BaIr2RhGa4 in R-3m by DFT-r2SCAN -> unit-cell parameter a 4.237 Å, lattice parameter c 28.87 Å
La3Au4Sn2 in C2/m by DFT-PBEsol -> formation energy -0.85 eV atom⁻¹
AgIn₃P₂Te₂ in #115, substitutional germanium on the phosphorus site, x_Ge = 12.5% by BLYP -> calculated HOMO-LUMO energy gap ΔE_HL 0.000 eV
Pt₆Pd₂Cu in #187, substitutional iridium on the platinum site (next to 3 Pd and 9 Pt), x_Ir = 16.7% by DFT-HSE06 -> average DOS within approximately ±0.4 eV of the Fermi level 0.817 states/eV per atom
Hf3Te2 in I4/mmm by DFT-r2SCAN -> average DOS within approximately ±0.4 eV of the Fermi level 0.519 states/eV per atom
NbSeSI₂ in #2 by rVV10 (remark: without LO-TO splitting) -> highest optical phonon frequency at Γ 434 1/cm
Sr₄P₂ClBr in #10, neutral interstitial lithium atom, supercell of 32 atoms by TASK (remark: doubtful: the moment doesn't fit the electron count, so bands are partly filled on this k-mesh) -> net spin magnetization integrated over the cell 0.667 μB, largest local magnetic moment (spin contribution) 0.019 μB
Ti2AlO5 in Cmcm, (001) surface, 9.7 Å film by BLYP+U -> IP 3.19 eV
WP₂ in #36 by DFT-HSE06 -> average DOS within approximately ±0.2 eV of the Fermi level 0.139 states/eV per atom
LiBa₂ReN₄ in #11, substitutional tungsten on the rhenium site, 1 of 4 replaced by CAM-B3LYP -> calculated HOMO-LUMO energy gap ΔE_HL 4.147 eV, net spin magnetization integrated over the cell 1 μB, largest local magnetic moment (spin contribution) 0.585 μB
Cd4SnS5 in I4/mmm, (110) surface, 10.9 Å film by DFT-HSE06 -> electron affinity 4.11 eV
BaSr₂Mg in #12, substitutional silver on the magnesium site, 1 of 8 replaced by DFT-PBEsol -> average DOS within approximately ±0.4 eV of the Fermi level 1.152 states/eV per atom
FeSi, (110)-oriented slab, about 14 Å thick, with ruthenium in place of the outermost iron by DFT-PBEsol -> average DOS within approximately ±0.2 eV of the Fermi level 0.295 states/eV per atom
(010) BaAuSbTe₃ surface in #11, 8.9 Å thin film by DFT-HSE06 -> calculated electronic band gap 1.31 eV
K5AgO2Cl2 in Cmmm, neutral K vacancy (14-fold site), 30-atom cell, from the pure elements by DFT (LDA) (remark: doubtful: it includes the strain energy of another functional's geometry) -> defect formation enthalpy ΔH_f 2.54 eV
W₃RhB₃ in #63, neutral boron monovacancy (next to 2 B), supercell of 42 atoms by DFT-r2SCAN -> average DOS within approximately ±0.4 eV of the Fermi level 0.420 states/eV per atom